Simulation summary

According to r²SCAN, neutral V_Mn in tetragonal YMnRuC2 (yttrium manganese ruthenium carbide) in #119 (25-atom supercell, referenced to the pure elements) (remark: doubtful: it relaxed to a cell whose proportions differ from the given one's by over 8%) has a formation energy of 0.01 eV.